Computed values

At the r2SCAN+rVV10 level, Ca<sub>2</sub>IBr<sub>3</sub> in P-3m1 shows an exfoliation energy per unit area of 9.4 meV/Å², an energy per atom required to isolate a layer from the bulk of 50 meV/atom, a monolayer ionization energy of 7.49 eV and a χ (monolayer) of 2.60 eV. According to hybrid DFT (HSE06), F on O's site in Ga4SiO8 in C2/m (site 4i at 0.15 0 0.21) has a (0/1+) donor level above the valence band of 4.55 eV and a (0/1+) donor level below the conduction band of 0.04 eV. According to r2SCAN+U, the (0001) surface of MnTi4(PO4)6 in R-3 (ending in Ti over 3 O) has a theoretical surface gap of 1.49 eV. According to hybrid DFT (HSE06), the (001) surface of Zn2Fe2OTe3 in P-4m2 (ending in half a plane of Te over Fe, Te and Fe, from the bulk band edges) has a conduction band minimum below the vacuum level of 4.97 eV. At the r2SCAN+rVV10 with HSE06 band edges level, a substitutional Si impurity at the Al site in AgCdAlTe<sub>3</sub> in Cm shows a (0/1+) donor level above the valence band of 0.78 eV, a (0/1+) donor level below the conduction band of 0.54 eV, a (1-/0) acceptor level above the valence band of 1.13 eV and a (1-/0) acceptor level below the conduction band of 0.20 eV. At the hybrid DFT (HSE06) level, a substitutional Cr impurity at the Ta site in strontium gallium tantalate in I4/m shows a (0/1+) donor level above the valence band of 0.76 eV, a (0/1+) donor level below the conduction band of 4.90 eV, a (1-/0) acceptor level above the valence band of 1.29 eV, a (1-/0) acceptor level below the conduction band of 4.38 eV, a (2-/1-) double acceptor level above the valence band of 2.18 eV and a (2-/1-) double acceptor level below the conduction band of 3.48 eV. According to PBE0, a substitutional Mg impurity at the Al site neighboring a substitutional B impurity at the Al site in wurtzite aluminum nitride has a (0/1+) donor level above the valence band of 0.60 eV and a (1-/0) acceptor level above the valence band of 1.75 eV. According to r2SCAN+rVV10, a self-trapped hole in Cs2Te2 in Pbam (remark: no self-trapped carrier was found) has a polaron binding energy of 0.00 eV. According to hybrid DFT (HSE06), a substitutional K impurity at the Ba site in Ba<sub>3</sub>In<sub>2</sub>P<sub>4</sub> in C2/c (at (0.12, 0.37, 0.54), Wyckoff 8f) has a (1-/0) acceptor level above the valence band of 0.02 eV and a (1-/0) acceptor level below the conduction band of 1.80 eV. According to hybrid DFT (HSE06), a substitutional Hf impurity at the In site in IGZO in P2/m (long-range-ordered alloy) (remark: shallow levels aren't counted) has a sole stable charge state q of 1 e. According to r2SCAN+rVV10, BiInS in C2/m has an exfoliation energy per unit area of 20.7 meV/Å², an energy per atom required to isolate a layer from the bulk of 110 meV/atom and a monolayer ionization energy of 4.92 eV. At the r2SCAN with HSE06 band edges level, a substitutional P impurity at the Si site in high-pressure clinoenstatite (magnesium metasilicate) shows a (0/1+) donor level above the valence band of 4.73 eV and a (0/1+) donor level below the conduction band of 1.91 eV. At the r2SCAN with HSE06 band edges level, a Sr self-interstitial in Sr<sub>2</sub>VN<sub>3</sub> in C2/c (in the growth regime where the defect forms most readily) (remark: further charges may be stable) shows a formation energy at the VBM for charge state +2 of -0.42 eV. According to hybrid DFT (HSE06), a substitutional Si impurity at the Ga site in α-gallium nitride (remark: shallow levels aren't counted) has a sole stable charge state q of 1 e. According to r2SCAN with HSE06 band edges, a substitutional Li impurity at the Ca site in calcio-olivine (dicalcium silicate) (Wyckoff site 4a, x = 0, y = 0, z = 0) (remark: further charges may be stable) has a zero-phonon line for electron capture in charge state 0 of 4.18 eV, a Franck–Condon relaxation energy on electron trapping by the 0 charge state of 1.23 eV, an average phonon energy for electron capture in charge state 0 of 70 meV, a lower limit on the Huang–Rhys factor for electron capture by a center of charge 0 of 17.6, a classical energy barrier to non-radiative electron capture by the defect in charge state 0 of 1.75 eV and an emission maximum assuming radiative electron capture by a center of charge 0 of 2.94 eV. At the DFT (r2SCAN) level, the (111) surface of BiPdSe in P213 (ending in half a plane of Se over Bi) shows a vacuum work function of 4.78 eV. At the r2SCAN+rVV10 level, a random mixed crystal of (Sb<sub>x</sub>Y<sub>1−x</sub>)<sub>2</sub>S<sub>3</sub> (x = 0.875) in Pnma shows an E<sub>f</sub> of -0.57 eV/atom. According to r2SCAN with HSE06 band edges, a vacant Al site in Mg<sub>3</sub>Al<sub>14</sub>O<sub>24</sub> in Cm (Wyckoff position 4b at (0.0, 0.25, 0.38)) has an emission FWHM at 300 K for electron capture in charge state -2 of 0.78 eV. At the hybrid DFT (HSE06) level, the (111) surface of monoclinic perovskite bismuth scandate (terminated by a half-occupied layer of O over Bi, from the bulk band edges) shows an ionisation energy of 6.00 eV. According to DFT (r2SCAN), the (11-20) surface of copper chromium diselenide in R3m (terminated by CuCrSe<sub>2</sub> over CuCrSe<sub>2</sub>) has a sphere-integrated magnetic moment of the topmost chromium atoms of 3.04 Bohr magnetons. According to r2SCAN with HSE06 band edges, a substitutional S impurity at the F site in cubic barium fluoride in Fm-3m (remark: further charges may be stable) has a number of unpaired electrons in the +3 charge state of 0.00, a number of unpaired electrons in the +2 charge state of 1, a number of unpaired electrons in the +1 charge state of 0.00, a number of unpaired electrons in the 0 charge state of 1 and a number of unpaired electrons in the -1 charge state of 0.00. At the DFT (r2SCAN) level, the (11-2) surface of K4(H6TeO6)(P4O12)·2H2O in C2/c (ending in H (out of H2O3) over O (out of K2HO2), O, H, K2HO (out of K2HO2), KO2P, HO3 (out of H2O3) and P, from the bulk band edges) shows an ionisation energy of 6.92 eV. According to DFT (r2SCAN), a random mixed crystal of Ru<sub>1−x</sub>Co<sub>x</sub> (x = 0.25) in P6<sub>3</sub>/mmc has an average first-neighbour Ru–Ru interatomic distance of 2.64 Å, an average nearest-neighbor distance d(Ru–Co) of 2.63 Å and an average first-neighbour Co–Co interatomic distance of 2.58 Å. At the DFT (r2SCAN) level, a random mixed crystal of Ag<sub>x</sub>Cu<sub>1−x</sub>AlO<sub>2</sub> (x = 0.233) in R-3m shows an average nearest-neighbor distance d(Ag–O) of 2.03 Å and an average nearest-neighbor distance d(Cu–O) of 1.89 Å. At the r2SCAN with HSE06 band edges level, a Pb antisite on the Ba site in barium hexafluoroplumbate in R-3 (remark: further charges may be stable) shows a (0/2+) transition level above the valence band of 1.58 eV and a (0/2+) transition level below the conduction band of 3.78 eV. According to r2SCAN+rVV10, the (100) surface of Ba<sub>3</sub>Cu<sub>2</sub>As<sub>4</sub> in C2/m (terminated by a half-occupied layer of Ba over As) has an E<sub>surf</sub> of 0.84 J m⁻². At the hybrid DFT (HSE06) level, the (100) surface of SrV(BO<sub>3</sub>)<sub>2</sub> in P-1 (terminated by a half-occupied layer of O over B, O, a half-occupied layer of O and SrV, from the bulk band edges) shows a conduction band minimum below the vacuum level of 4.29 eV. According to r2SCAN+rVV10, Ga<sub>2</sub>AlTe<sub>3</sub> in C2/m has an exfoliation energy per unit area of 14.5 meV/Å², an energy per atom required to isolate a layer from the bulk of 59 meV/atom, a monolayer ionization energy of 5.16 eV and a χ (monolayer) of 3.47 eV. According to DFT (r2SCAN), a dilute solid solution of palladium in famatinite-type Cu<sub>3</sub>SbSe<sub>4</sub> (remark: it replaces Sb) has a solution energy E<sub>sol</sub> at solute saturation of 0.65 eV and a volume change of the host lattice of -17.0 Å³ per solute atom. At the DFT (r2SCAN) level, the (001) surface of monoclinic barium orthotitanate (terminated by Ba over O) shows an average surface stress (f<sub>xx</sub> + f<sub>yy</sub>)/2 (positive in tension) of 0.4 N/m. According to DFT (r2SCAN), La<sub>4</sub>V<sub>5</sub>Si<sub>4</sub>O<sub>22</sub> in C2/m has a J<sub>s</sub> of 0.14 T and a spin polarization at the Fermi level of 49 %. At the r2SCAN with HSE06 band edges level, a substitutional Tb impurity at the Bi site in KBi<sub>2</sub>CuS<sub>4</sub> in Cmc2<sub>1</sub> (Wyckoff site 4a, x = 0, y = 0.35, z = 0.21) (remark: 4f levels left out) shows a (0/1+) donor level above the valence band of 0.09 eV and a (0/1+) donor level below the conduction band of 1.41 eV.